With r²SCAN, we obtain for Ni₃ZrS₃ (R3̄, no. 148) a nearest-neighbour Ni–S distance of 2.20 Å and a nearest-neighbour Zr–S distance of 2.61 Å. Calculations on La₂RhAuGa (P2₁/m, no. 11) with r²SCAN yield a nearest-neighbour Rh–Ga distance of 2.50 Å, a nearest-neighbour Au–Ga distance of 2.72 Å and a nearest-neighbour La–Rh distance of 2.89 Å. With r²SCAN, we obtain for YAuO (P4/nmm) a nearest-neighbour Y–O distance of 2.22 Å and a nearest-neighbour spacing d(Au–Au) of 2.95 Å. With r²SCAN+U, we obtain for Tl₂CrSnF₆ (Pmmn, no. 59) a nearest-neighbour Cr–F distance of 1.95 Å, a nearest-neighbour Sn–F distance of 2.12 Å and a nearest-neighbour Tl–F distance of 2.66 Å. Calculations on Hf3RhIrCuAl3 (P-6) with r²SCAN yield a nearest-neighbour Cu–Al distance of 2.49 Å, a nearest-neighbour Rh–Al distance of 2.71 Å, a nearest-neighbour Ir–Al distance of 2.72 Å and a nearest-neighbour Hf–Rh distance of 2.76 Å. With r²SCAN, we obtain for Cu₃Se₂ (R3m, no. 160) a nearest-neighbour Cu–Se distance of 2.36 Å. With r²SCAN, we obtain for Rb3LiCa2F9 (P-3m1) a nearest-neighbour Li–F distance of 2.05 Å, a nearest-neighbour Ca–F distance of 2.21 Å and a nearest-neighbour Rb–F distance of 3.00 Å. Calculations on K₂LiSbI₆ (R3, no. 146) with r²SCAN+rVV10 yield a nearest-neighbour Li–I distance of 2.92 Å, a nearest-neighbour Sb–I distance of 3.01 Å and a nearest-neighbour K–I distance of 3.46 Å. Calculations on NiPt2 (P-3m1) with r²SCAN yield a nearest-neighbour Ni–Pt distance of 2.59 Å. Calculations on VFe₃Co₂ (C2/m, no. 12) with r²SCAN yield a nearest-neighbour Fe–Co distance of 2.45 Å and a nearest-neighbour V–Fe distance of 2.46 Å. With r²SCAN, we obtain for CaLaPd₂ (Amm2, no. 38) a nearest-neighbour spacing d(Pd–Pd) of 2.87 Å, a nearest-neighbour Ca–Pd distance of 3.06 Å and a nearest-neighbour La–Pd distance of 3.06 Å. With r²SCAN, we obtain for YNi₂Ga (P6₃/mmc, no. 194) a nearest-neighbour Ni–Ga distance of 2.43 Å and a nearest-neighbour Y–Ni distance of 2.75 Å.